First-principles data

Ga2Pd5Si in #55, (201)-oriented surface, slab: large by the study of adsorption in BEEF-vdW (on RPBE's structures) -> spread of the adsorption energy of H over BEEF-vdW's ensemble 0.12 eV, spread of the adsorption energy of S over BEEF-vdW's ensemble 0.14 eV, spread of the adsorption energy of H less that of S over BEEF-vdW's ensemble 0.14 eV
magnesium plumbide in #62, (210)-oriented surface by the study of adsorption in BEEF-vdW (on RPBE's structures) -> spread of the adsorption energy of H over BEEF-vdW's ensemble 0.20 eV, spread of the adsorption energy of CO over BEEF-vdW's ensemble 0.13 eV, spread of the adsorption energy of H less that of CO over BEEF-vdW's ensemble 0.15 eV
NiP2Tb in #119, (103)-oriented surface by the study of adsorption in BEEF-vdW (on RPBE's structures) -> spread of the adsorption energy of H over BEEF-vdW's ensemble 0.09 eV, spread of the adsorption energy of S over BEEF-vdW's ensemble 0.12 eV, spread of the adsorption energy of H less that of S over BEEF-vdW's ensemble 0.14 eV
La2Te in I4/mmm, (001) surface by the study of adsorption in BEEF-vdW (on RPBE's structures) -> spread of the adsorption energy of H over BEEF-vdW's ensemble 0.17 eV, spread of the adsorption energy of S over BEEF-vdW's ensemble 0.24 eV, spread of the adsorption energy of H less that of S over BEEF-vdW's ensemble 0.15 eV
MgZr6Pb in P-6m2, (0001) surface by the study of adsorption in BEEF-vdW (on RPBE's structures) -> spread of the adsorption energy of H over BEEF-vdW's ensemble 0.09 eV
Li2NiSi in #194, (0001)-oriented surface, slab: large by the study of adsorption in BEEF-vdW (on RPBE's structures) -> spread of the adsorption energy of H over BEEF-vdW's ensemble 0.11 eV, spread of the adsorption energy of CO over BEEF-vdW's ensemble 0.14 eV, spread of the adsorption energy of H less that of CO over BEEF-vdW's ensemble 0.09 eV
PtSc2Si3 in #11, (001)-oriented surface, slab: large by the study of adsorption in BEEF-vdW (on RPBE's structures) -> spread of the adsorption energy of H over BEEF-vdW's ensemble 0.07 eV, spread of the adsorption energy of CH3 over BEEF-vdW's ensemble 0.10 eV, spread of the adsorption energy of H less that of CH3 over BEEF-vdW's ensemble 0.05 eV
Ti3ON in R3c, (11-23) surface by the study of adsorption in BEEF-vdW (on RPBE's structures) -> spread of the adsorption energy of H over BEEF-vdW's ensemble 0.07 eV
CoNi6Zr2 in #12, (001)-oriented surface by the study of adsorption in BEEF-vdW (on RPBE's structures) -> spread of the adsorption energy of H over BEEF-vdW's ensemble 0.07 eV
Hf2Si2Ta in #127, (211)-oriented surface by the study of adsorption in BEEF-vdW (on RPBE's structures) -> spread of the adsorption energy of H over BEEF-vdW's ensemble 0.06 eV
O4Ti3 in #139, (100)-oriented surface, slab: large by the study of adsorption in BEEF-vdW (on RPBE's structures) -> spread of the adsorption energy of H over BEEF-vdW's ensemble 0.15 eV
NbSi in #62, (210)-oriented surface, slab: large by the study of adsorption in BEEF-vdW (on RPBE's structures) -> spread of the adsorption energy of H over BEEF-vdW's ensemble 0.06 eV, spread of the adsorption energy of N over BEEF-vdW's ensemble 0.23 eV, spread of the adsorption energy of H less that of N over BEEF-vdW's ensemble 0.23 eV
Hf4N3 in R3m, (10-11) surface by the study of adsorption in BEEF-vdW (on RPBE's structures) -> spread of the adsorption energy of H over BEEF-vdW's ensemble 0.16 eV
C2Ca2Mn2N in #12, (001)-oriented surface by the study of adsorption in BEEF-vdW (on RPBE's structures) -> spread of the adsorption energy of H over BEEF-vdW's ensemble 0.14 eV, spread of the adsorption energy of N over BEEF-vdW's ensemble 0.16 eV, spread of the adsorption energy of H less that of N over BEEF-vdW's ensemble 0.22 eV
N2Zr3 in #167, (01-12)-oriented surface by the study of adsorption in BEEF-vdW (on RPBE's structures) -> spread of the adsorption energy of H over BEEF-vdW's ensemble 0.07 eV
PdTl2 in #140, (110)-oriented surface, slab: large by the study of adsorption in BEEF-vdW (on RPBE's structures) -> spread of the adsorption energy of H over BEEF-vdW's ensemble 0.11 eV, spread of the adsorption energy of S over BEEF-vdW's ensemble 0.16 eV, spread of the adsorption energy of H less that of S over BEEF-vdW's ensemble 0.11 eV